DFT results

With DFT-HSE06, we obtain for the RuMo2V3(110) surface in P4/mmm, tetragonal (8.5 Å thick layer) an average DOS within approximately ±0.2 eV of the Fermi level of 0.578 states/eV per atom.
With PBEsol+DMFT, we obtain for CsH4MnO2F4 in C2/c, monoclinic a largest persistent d-electron local moment in the paramagnet of 3.902 μB and a largest instantaneous d-shell moment m_inst of 3.952 μB.
With rev-vdW-DF2, we obtain for As_Te (next to 3 Sb) in GeBi2Sb2Te7 in P-3m1, trigonal (substitution level 1/21) a unit-cell parameter a of 4.316 Å, a c lattice constant of 23.68 Å, a ⟨d⟩ from the doped site to its 3 NNs of 2.790 Å and a per-atom volume change ΔV/V0 of -1.507 %.
Calculations on ordered GaSb0.5As0.5 in Cmmm, orthorhombic with DFT-HSE06 yield a ΔHf of -0.26 eV per atom.
Calculations on Co substituting for Ni in B20 NiSi in P213 (1 in 16) with DFT-r2SCAN (remark: doubtful: the average over energy may be far from the value at the Fermi level itself, and can even change the other way) yield an average DOS within approximately ±0.4 eV of the Fermi level of 0.316 states/eV per atom.
With DFT-r2SCAN, we obtain for Bi_S (site 3 of 3) in wurtzstannite copper zinc tin sulfide (substitution level 1/16) a substitution energy E_sub of 2.60 eV.
With PET-OMat-S (machine-learned potential), we obtain for Au_Nb (5-fold site) in Nb5Ba2O9 in P4/mmm, tetragonal (substitution level 1/10) a substitution energy E_sub of 3.87 eV.
With WC, we obtain for Ga3SiCN3 in Pm a theoretical band gap Eg of 2.53 eV.
Calculations on V_H⁰ (site 2 of 4) in α′-alane (72-atom host supercell, Al-rich regime) with DFT-PBEsol yield an E_f of 1.30 eV.
With mBEEF, we obtain for Sc_Zr in V4NbZr in F-43m, cubic (substitution level 1/4) an average DOS within approximately ±0.4 eV of the Fermi level of 1.563 states/eV per atom.
With PET-OMAD-S (machine-learned potential), we obtain for SnHgS2 in P-3m1 a volume of 25.1 Å³/atom.
With HSE06+D3(BJ), we obtain for a two-dimensional (2D) nanosheet of MoTaS2Se2 in P2/m, monoclinic (1 monolayer) (remark: doubtful: it includes the strain energy of another functional's geometry) a ΔHf of -0.81 eV per atom.
Calculations on the AlLiRb2H6(110) surface in Fm-3m, cubic (8.4 Å thick layer) with DFT-HSE06 yield a theoretical band gap Eg of 2.96 eV.
With DFT-PBEsol, we obtain for the (010) surface of CsRbPdS2 in Imm2 (11.0 Å film) a CBM depth below vacuum of 3.45 eV.
Calculations on Pt3TeS3Se2 in P3m1, trigonal with r2SCAN+D3(BJ) yield an average DOS within approximately ±0.4 eV of the Fermi level of 0.189 states/eV per atom.
Calculations on the FeYF6(001) surface in Fm-3m, cubic (4.1 Å thick layer) with DFT-PBEsol yield a largest single-site spin moment (m_max) of 3.902 μB.